Simulation summary

interstitial H near the interface of amorphous Al2O3 on monolayer MoS2 (5.7 Å into the amorphous Al2O3 from interface 2, bonded to 1 O at charge +1, bonded to 2 Al at charge -1) was studied in r²SCAN+rVV10 (remark: one site in one model; shallow levels aren't counted; its depth differs with its charge), where its stable charge across the gap of monolayer MoS2 equals 1 e.
an O dangling bond (backed by one Si) with F in place of the O near the interface of amorphous SiO2 on monolayer MoS2 (3.4 Å into the amorphous SiO2 from interface 2) was studied in HISS (remark: one site in one model; shallow levels aren't counted), where its stable charge across the gap of monolayer MoS2 equals 0.00 e.